{"formula": "Sc3CrC4", "sg": "Immm, #71", "xc": "GGA-PBEsol", "highest magnetic moment on any atom [μB]": 1.45, "volume magnetization μ0M [T]": 0.00, "absolute spin polarisation at the Fermi level [%]": 0.0, "min(E_non-FM) − EFM [meV per magnetic atom]": -45}
{"formula": "Na12BeTe3F8", "sg": "I-43m, #217", "xc": "GGA-PBEsol", "fraction of the positive contribution to thermal expansion canceled by modes with negative Grüneisen parameters at 300 K (PBEsol) [%]": 0.0}
{"formula": "Ca4LaO(BO3)3", "sg": "Cm, #8", "xc": "HSE", "theoretical band-gap energy [eV]": 6.1}
{"formula": "SrCaGa2Si2", "sg": "P-6m2, #187", "xc": "r²SCAN", "calculated density [g/cm³]": 3.94, "energy above the convex hull of competing phases [meV atom⁻¹]": 4, "atomization energy per atom [eV/atom]": 3.69, "N(EF) [per eV per atom]": 0.39}
{"formula": "CaNi2Zn2", "sg": "I4/mmm, #139", "case": "wavelength: 633, thickness: 10", "xc": "GGA-PBEsol", "lowest principal plasma energy [eV]": 4.48, "ratio of the two largest principal plasma energies (smaller/larger)": 1, "optical reflectance for 633 nm light [%]": 64, "negative of the ratio of the real to the imaginary part of the permittivity at 633 nm": 0.47, "CIELAB lightness": 82, "color coordinate a*": 2}
{"formula": "YSc3B2", "sg": "P6/mmm, #191", "xc": "GGA-PBEsol", "magnetic moment per atom [Bohr magnetons per atom]": 0.0}
{"formula": "YAB (YAl3(BO3)4)", "sg": "R32", "case": "temperature: 300", "xc": "Boltzmann equation in PET-MAD, on a structure that the potential relaxed and DFT didn't", "average lattice thermal conductivity at 300 K from the Boltzmann transport equation with a machine-learned potential [W/mK]": 8.79, "largest eigenvalue of the κl tensor at 300 K (MLIP + BTE) [W/mK]": 10.06, "κL along the lowest-κ direction at 300 K (MLIP, BTE) [W/mK]": 8.15, "highest-to-lowest directional ratio of lattice thermal conductivity κl at 300 K obtained by solving the BTE with a machine learning potential (MLP)": 1.23, "directionally averaged lattice thermal conductivity κL of the isotopically pure crystal at 300 K from the phonon BTE with an ML potential [W/mK]": 8.84, "average phonon broadening relative to mode frequency at 300 K from the BTE with a machine-learning force field [%]": 1.2, "experiment": "thermal conductivity = 11.891 W/(m K) (single crystal, along a)"}
{"formula": "defect chalcopyrite CdIn2Te4", "xc": "r2SCAN+rVV10, averaged at 300 K", "direction-averaged hole mass [m_0]": 0.53}
{"formula": "β-KBiSe2", "case": "temperature: 300, doping: 20", "xc": "a constant relaxation time in r2SCAN with spin-orbit coupling", "Seebeck coefficient at 300 K and an electron concentration of 10²⁰ cm⁻³ in the constant relaxation time approximation [μV/K]": -63, "CRTA Seebeck coefficient α at a p-type carrier density of 10²⁰ cm⁻³ and 300 K [μV/K]": 366}
{"formula": "Rb3LuF6", "sg": "C2/c, #15", "xc": "r²SCAN", "calculated density [g/cm³]": 4.66, "energy above the convex hull of competing phases [meV atom⁻¹]": -5, "atomization energy per atom [eV/atom]": 4.73}
{"formula": "Zn2BeWN4", "sg": "Pc", "xc": "r²SCAN", "average volume per atom [Å^3/atom]": 11}
{"formula": "LiCuGe2Te3", "sg": "R3m, #160", "xc": "GGA-PBE", "theoretical band-gap energy [eV]": 0.7}
{"formula": "Y2Ru2Al", "sg": "P4/mbm, #127", "xc": "r²SCAN", "calculated density [g/cm³]": 6.80, "energy above the convex hull of competing phases [meV atom⁻¹]": 49, "atomization energy per atom [eV/atom]": 5.34, "N(EF) [per eV per atom]": 0.43}
{"formula": "Rb2K2Nb2O7", "sg": "P-3m1, #164", "xc": "r2SCAN+rVV10", "magnetic moment per atom [Bohr magnetons per atom]": 0.0}
{"formula": "V2CN", "sg": "R-3m, #166", "xc": "r²SCAN", "highest magnetic moment on any atom [μB]": 0.52, "volume magnetization μ0M [T]": 0.00, "absolute spin polarisation at the Fermi level [%]": 0.0, "min(E_non-FM) − EFM [meV per magnetic atom]": -6}
{"formula": "ordered Mg0.125Cd0.625Zn0.25", "sg": "Amm2, #38", "xc": "r²SCAN", "bandwidth of hyperbolic dispersion [eV]": 0.00, "metric chroma (C*)": 1, "CIELAB lightness": 95, "color coordinate a*": 0.00, "b* (yellowness/blueness)": -1, "lowest principal plasma energy [eV]": 6.42}